When an O atom (neighbours Ga at 1.85 Å (which has 4 O), In at 2.06 Å (5 O), In at 2.26 Å (5 O); 3.21 Å from the defect) at an O vacancy (charge 0; the missing O was bonded to 3 In and 1 Zn; nearest metals Zn at 1.7 Å, In at 1.8 Å, In at 2.6 Å, In at 3.1 Å and In at 3.3 Å) in melt-quenched amorphous InGaZnO4 (quench rate 3 K/ps) (1 eV line broadening, absolute energy scale set by the measured peak of ZnO) is calculated with LAK with a full core hole on r²SCAN geometries (remark: such values missed their lab check; a learned potential made the glass), the rising-edge energy at 0.25 Mb in the O K-edge absorption spectrum is 531.13 eV, the center of gravity of the O K-edge absorption from 528 to 548 eV is 538.23 eV, the O K-edge XANES peak energy (peak 1 of 2) is 533.6 eV and the absorption peak position E_peak at the O K edge (peak 2 of 2) is 536.8 eV. When gaseous SnF4(NH3) (name: amminetetrafluorotin) is calculated with binary-encounter-Bethe (BEB) theory on G0W0 levels//ωB97X-D3(BJ) (remark: not checked against measurements), the Maxwell-averaged electron ionisation rate coefficient ⟨σv⟩ at Te = 2 eV is 3.9e-17 m³/s, the Maxwell-averaged electron ionisation rate coefficient ⟨σv⟩ at Te = 3 eV is 6.1e-16 m³/s, the Maxwell-averaged electron ionisation rate coefficient ⟨σv⟩ at Te = 5 eV is 6.6e-15 m³/s and the Maxwell-averaged electron ionisation rate coefficient ⟨σv⟩ at Te = 10 eV is 4.9e-14 m³/s. We ran PBEsol on the band of the antisymmetric C-H stretch of CH3 bonded to N (the lower in wavenumber of 2 such; 3 modes per cell) at the reacting site after the step O-SiMe3* + Sn(NMe2)4 → O-Sn(NMe2)3* + SiMe3(NMe2) (earlier: SiMe3(NMe2) binds at O-H and loses NMe2 as HNMe2) on α-cristobalite SiO2(101) surface with 4.9 single silanol groups per nm² (cell area 1.6 nm²) (remark: such values missed their lab check in r2SCAN+rVV10; the product may have lower forms) and found that its harmonic freq. (intensity-weighted avg.) is 2968 cm^-1. When the reaction Ni(CH2CHCH2)* + O* → Ni* + CH2CHCH2O* on Ni(111) is calculated with harmonic transition-state theory on optB88-vdW//rev-vdW-DF2 (remark: the same calculation in rev-vdW-DF2 missed its lab check on barriers; only an estimate, as no saddle converged), the log10 of the forward rate coefficient in s⁻¹ per surface site at 200 °C, for unit coverages of the reactants is -3.2, the log10 of the forward rate coefficient in s⁻¹ per surface site at 300 °C, for unit coverages of the reactants is -0.5, the log10 of the forward rate coefficient in s⁻¹ per surface site at 400 °C, for unit coverages of the reactants is 1.4 and the log10 of the reverse reaction rate per site in s⁻¹ at unit coverages and 300 °C is 8.2. We ran HSE06 on r²SCAN geometries on an O atom (bonded to 1 Ga and 3 Zn; to 3 Zn without the defect; 3.88 Å from the defect) at interstitial H (charge -1; as a hydroxyl; nearest metals Zn at 2.3 Å, Zn at 2.4 Å, Zn at 2.5 Å, Ga at 2.5 Å and Zn at 2.7 Å) in Ga-Zn-O in the amorphous phase (Ga:Zn at. ratio 1:5) (remark: such values missed their lab check; a learned potential made the glass; metals trap two of the electrons, and in HSE06 such forms are almost never as stable as charge +1; includes a lasting rearrangement of the glass) and found that its C_Q (e²qQ/h) of ¹⁷O is -2.11 MHz. When the reaction Si-H* + AlMe3 → Si-AlMe2* + CH4 (ligand exchange on a hydrogen-ended surface) on Si(110) slab whose topmost Si atoms each carry one H (1.25 nm² supercell) is calculated with RPBE//r²SCAN+rVV10 (remark: not checked against measurements), the initial-state adsorption energy ΔE_ads (negative if energetically favourable) is 0.22 eV, the reaction energy from separated reactants to separated products is -0.28 eV, the E(adsorbed products before desorption) − E(separated reactants) is -0.16 eV and the energy change on desorption of the product molecule (adsorbed → gas) is -0.12 eV. We ran binary-encounter-Bethe (BEB) theory on G0W0 levels//ωB97X-D3(BJ) on gaseous AsHMe (name: hydrido(methyl)arsenic) (remark: not checked against measurements) and found that its Maxwell-averaged electron ionisation rate coefficient ⟨σv⟩ at Te = 2 eV is 3.8e-16 m³/s, its Maxwell-averaged electron ionisation rate coefficient ⟨σv⟩ at Te = 3 eV is 2.6e-15 m³/s, its Maxwell-averaged electron ionisation rate coefficient ⟨σv⟩ at Te = 5 eV is 1.5e-14 m³/s and its Maxwell-averaged electron ionisation rate coefficient ⟨σv⟩ at Te = 10 eV is 6.6e-14 m³/s. We ran r²SCAN on a technetium-for-silicon substitution in β-Si3N4 (total spin moment of 1 μB in the 0 charge state and 0 μB in the -1 charge state) (remark: such barriers missed their lab check, and real ones can be far lower) and found that its classical electron trapping barrier from configuration-coordinate potential energy curves, defect charge 0 before capture is 1.24 eV, its nonradiative electron capture barrier in the Marcus approximation, charge state 0 before capture is 1.19 eV and its Marcus barrier for hole capture in charge state -1 is 1.54 eV. We ran optB88-vdW//rev-vdW-DF2 on SiH2Cl2* → SiH2Cl* + Cl* on NiSi(111) (Ni/Si-terminated) with 1.3 nm⁻² of preadsorbed N,N'-diisopropylacetamidinate (1.54 nm² cell, iPr-amd: N,N'-diisopropylacetamidinate) (remark: the same calculation in rev-vdW-DF2 missed its lab check on clean surfaces' barriers; the clean surface's cell may differ in width; the clean surface's value is doubtful; it binds differently on the clean surface) and found that its change in transition-state energy from the clean surface, with both energies relative to the gas is 0.00 eV. We ran r²SCAN on HSE06 geometries on a nitrogen interstitial paired with a boron-for-aluminum substitution in wurtzite AlN (charge 0, spin 1/2, about Cs symmetry, nucleus: B with 4 N at 1.51 to 1.64 Å, part of the defect, 1.51 Å from the atom with the most spin) (remark: in a test radical the isotropic part was over 25% off the all-electron value) and found that its a_iso(¹¹B) is -21.5 MHz and its ¹¹B anisotropic hyperfine constant b (A∥ = a + 2b) is 2.36 MHz. When an O atom (bonded to 3 Ga; 3.93 Å from the defect) at interstitial H (charge -1; as a hydroxyl; nearest metals Ga at 2.4 Å, Ga at 2.5 Å, Ga at 2.8 Å, Ga at 3.0 Å and Ga at 3.0 Å) in amorphous form of Ga2O3 is calculated with r²SCAN (remark: not checked against measurements; a learned potential made the glass; metals trap two of the electrons; includes a lasting rearrangement of the glass; without the cell's charged background, about 0.2 eV higher per unit of positive charge; with the core hole its sign may differ), the O 1s BE shift (initial state only) vs. mean O BE of the defect-free film is -0.20 eV and the initial-state O 1s core-level binding energy shift relative to the same atom in the defect-free structure is -0.17 eV. When GaSb (F-43m) with C on 6.25% of the Sb sites (1.1×10²¹ cm⁻³) (periodic array of neutral dopants, at the undoped r2SCAN+rVV10 lattice, no spin-orbit coupling) is calculated with LAK on r²SCAN geometries (remark: the same calculation in HSE06 missed its lab check), the absorption-edge blueshift is 0.159 eV, the hole conductivity effective mass is 0.376 m₀ and the bare plasma energy is 2.01 eV. We ran rev-vdW-DF2 on the reaction MoO2Br2* + B* → MoO2Br* + BBr* on Mo(110) precovered with 23.2 B per nm² (1.12 nm² cell) and found that its TS Mo···Br distance (bond cleavage) is 2.68 Å, its r(Br···B) of the newly forming bond in the transition structure is 2.55 Å, its abs(ν_imag) at the TS, rigid slab is 65 cm^-1, its total net Bader charge of the adsorbed species in the TS geometry is -0.81 e and its zero-point energy contribution to the forward activation barrier is -0.03 eV. When the band of the bend of SiH bonded to two Ge and Si (4 modes per cell) at the reacting site before the step H* + H* → H2(g) (at the two atoms of one dimer (Si-H and Si-H)) on otherwise clean Si0.25Ge0.75(001)-2×1 (cell area 2.5 nm²) is calculated with PBEsol (remark: not checked against measurements; rough, from few k-points), the infrared band strength per cell, summed over the two in-plane axes is 1700 km/mol. We ran r²SCAN ΔSCF on r²SCAN+rVV10 geometries on a surface Hf atom (bonded to 5 O, and to F of the adsorbate; 1.3 Å below the adsorbate-free surface's top heavy atom) beside reacted NF3 (split into NO (with O from the slab, on O) and 3 × F (on Hf)) on hydroxylated (001) face of monoclinic-phase HfO2 bearing 7.6 bridging OH groups per square nanometer (coverage 0.95 × 10¹⁴ cm⁻²) (remark: its lab check passed, but had no case like this; other products may be lower; less sure for a transition metal in a compound) and found that its Hf 4f7/2 binding energy shift relative to the substrate peak is 0.02 eV, its Hf 4f7/2 initial-state shift vs. the substrate line is -0.26 eV and its core-hole screening contribution to the Hf 4f7/2 BE shift relative to the substrate signal is 0.28 eV. We ran r²SCAN on an O atom (bonded to 1 In, 1 Ga and 1 Zn; 3.71 Å from the defect) at an O vacancy holding one H (charge +1; as H on metal; the missing O was bonded to 2 Ga and 1 Zn; nearest metals Ga at 1.8 Å, Zn at 2.2 Å, Ga at 2.9 Å, Zn at 3.1 Å and Zn at 3.2 Å) in In-Ga-Zn oxide (amorphous, 1:1:2 metal atomic ratio) (remark: such values missed their lab check; a learned potential made the glass; includes a lasting rearrangement of the glass) and found that its C_Q (e²qQ/h) of ¹⁷O is 3.92 MHz and its ηQ is 0.80.